Calculated properties

La2ZnO4 [Pnma, orthorhombic] was studied in r2SCAN, where its net magnetic moment μ equals 0.00 μB/atom.
Within r2SCAN, WReRu [Cmcm] is found to have a calculated density of 17.64 g cm⁻³, a cohesive energy per atom of 7.20 eV per atom and a total density of states (TDOS) at EF of 0.757 per eV per atom.
Within r2SCAN, AgAuSiSe3 [Cc, monoclinic] is found to have a compression modulus of 21 GPa.
Within HSE06, phosphorus trifluoride [Pnma, orthorhombic] is found to have a theoretical bandgap energy of 7.28 eV.
Within PBEsol, the (010) surface of Ca5Sm2Rh [Cmcm] (another cut) is found to have a surface energy γ of 0.51 J/m².
The (112) facet of Mg7SiN6 [Ibam, orthorhombic] was studied in r2SCAN, where its surface energy γ equals 1.54 J/m².
The (2-1-12) facet of Sr6Ca2ScO9 [P-31m, trigonal] was studied in r2SCAN, where its surface energy γ equals 0.43 J/m².
KNbTe2 [P21/m] was studied in r²SCAN+rVV10, where its net magnetic moment μ equals 0.00 μB/atom.